According to BEEF-vdW, the (11-20) surface of HfAuIn (P-6m2) (11.7 Å film) has a vacuum work function of 4.54 eV.

According to HSE03, the (11-20) surface of RuNiCu2 (R3m) (6.4 Å film) (remark: doubtful: it includes the strain energy of another functional's geometry) has a surface energy per unit area of 1.59 J/m^2.